First-principles data

TiMoReS6 (Cm), at 1.5 GPa
functional: DFT-LDA
calculated E$_{g}$: 0.00 eV